{"compound": "PuLaH2I4", "space_group": "P-6m2, No. 187", "method": "r2SCAN+rVV10", "mean net atomic charge of La from Bader analysis [e]": 1.80, "mean net atomic charge of Pu from Bader analysis [e]": 1.73, "mean net atomic charge of H from Bader analysis [e]": -0.60, "mean net atomic charge of I from Bader analysis [e]": -0.58}
{"compound": "Cu2PtSr2", "space_group": "Immm, No. 71", "method": "r²SCAN", "mean net atomic charge of Sr from Bader analysis [e]": 1.28, "mean net atomic charge of Pt from Bader analysis [e]": -1.54, "mean net atomic charge of Cu from Bader analysis [e]": -0.52}